rhombohedral LiCdSeCl [R3m] was studied in GGA-PBEsol, where its static relative permittivity equals 7.8.
tetragonal HfZr<sub>2</sub>SiO<sub>8</sub> [I-42m] (under 10 GPa) was studied in GGA-PBEsol, where its static relative permittivity equals 20.4.
tetragonal Cs<sub>2</sub>TeCl<sub>4</sub>I<sub>2</sub> [I4/mmm] (under 4.5 GPa) was studied in r2SCAN+D3(BJ)-ATM, where its static relative permittivity equals 8.1.
monoclinic PbCl<sub>2</sub> (plumbous chloride) [P2<sub>1</sub>/m] was studied in GGA-PBEsol, where its static relative permittivity equals 17.8. Experiment gives PbCl2 (Pnma) a static permittivity of 33.5 (293 K, at 500 kHz).
monoclinic GeSe<sub>2</sub>O<sub>6</sub> [P2<sub>1</sub>/c] was studied in r²SCAN, where its static relative permittivity equals 7.4.
SrV2O6 [C2/m] was studied in GGA-PBEsol, where its static relative permittivity equals 11.2.
rhombohedral Ag<sub>3</sub>ScCl<sub>6</sub> [R-3] was studied in GGA-PBEsol, where its static relative permittivity equals 11.8.
Within GGA-PBEsol, SrIn2SnO6 [R3] (on the lattice of CaIn2SnO6) is found to have a static relative permittivity of 11.5.
Within GAM, monoclinic CsNO<sub>2</sub> (caesium nitrite) [C2] is found to have a static relative permittivity of 5.0.
monoclinic RbSiH<sub>2</sub> [C2] (-1% (100) biaxial strain) was studied in GGA-PBEsol, where its static relative permittivity equals 5.9.
monoclinic Cs<sub>2</sub>NaLiZn<sub>2</sub>O<sub>4</sub> [Cm] was studied in r²SCAN, where its static relative permittivity equals 11.8.
Within r2SCAN+D3(BJ), trigonal ordered Cd<sub>0.125</sub>Mg<sub>0.875</sub>O [P3m1] is found to have a static relative permittivity of 6.1.